Calculated properties

1. rutile SnO$_{2}$, Ca at the Sn position, charge +1, spin 3/2, about Cs symmetry, nucleus: Sn with 6 O at 1.98 to 2.13 Å, 2.13 Å from the atom with the most spin: PBEsol on HSE06 geometries (remark: the ground state is unsure; not a gapped ground state in this method; the isotropic part lacks core polarization) isotropic ¹¹⁹Sn hyperfine coupling a 53.7 MHz, axial ¹¹⁹Sn hyperfine coupling b (A∥ = a + 2b) 1.00 MHz